DFT results

AcS₂ in C2/m, #12
functional: derived from DFT (r2SCAN)
r²SCAN bandgap before the G₀W₀ correction: 0.94 eV

Sr₂CaH₆ in Pnma, #62
functional: DFT (r2SCAN)
mass per unit volume: 2.96 g/cm^3

K₅TbCu₈F₃₂ in P422, #89, start: r²SCAN
functional: derived from DFT (r2SCAN)
remark: 4f levels left out
r²SCAN bandgap before the G₀W₀ correction: 1.95 eV

Li5AsO in P21/m
functional: a learned potential, on a structure that the potential relaxed and DFT didn't
equilibrium volume V0 from ML force field relaxation only (no DFT relaxation): 12.11 Å3/atom
ΔEf with both energy and relaxation from an ML potential instead of DFT: -1.337 eV per atom
MLIP energy above competing phases (MLIP-relaxed structure, no DFT relaxation): 33 meV/atom

Ni₂SiO₅ in P1̄, #2
functional: hybrid DFT (HSE06)
formation energy: -1.7 eV per atom

KZr₃F₁₃ in R3̄m, #166
functional: r2SCAN+rVV10
mass per unit volume: 3.98 g/cm^3
E_hull (compound itself excluded from the hull): 54 meV/atom
cohesive energy: 5.74 eV per atom

ScGeO₂(BO₃) in P2₁/c, #14
functional: DFT (r2SCAN)
mass per unit volume: 4.47 g/cm^3
E_hull (compound itself excluded from the hull): 27 meV/atom
cohesive energy: 6.24 eV per atom

Pd₃Sc₂S₆ in I4̄3m, #217
functional: r2SCAN+rVV10
formation energy: -1.2 eV per atom

BaBiMgOsO₆(21̄1̄3) in R3, #146
functional: DFT (r2SCAN)
γ_surf: 1.1 J/m^2

MgCdZnO₃ in Pna2₁, #33
functional: DFT (r2SCAN)
volume per atom: 13 Å3/atom

Ga₂TiS₄ in P3̄m1, #164
functional: r2SCAN+rVV10
volume per atom: 20 Å3/atom

Cu₂VS₂ in P1̄, #2
functional: r2SCAN+rVV10
formation energy: -0.6 eV per atom